According to DD-PBE0 on HSE06 geometries, substitutional Ca on the Al site (Ca_{Al}) in alpha-aluminum(III) oxide (charge +2, spin 3/2, about C3 symmetry, nucleus: Al with 6 O at 1.82 to 1.99 Å, 3.25 Å from the atom with the most spin, mean of 3 alike) (remark: the ground state is unsure) has a ²⁷Al nuclear quadrupole coupling constant (NQCC) of 2.74 MHz and a spin density integrated over the atom's Voronoi cell of -0.002 electrons.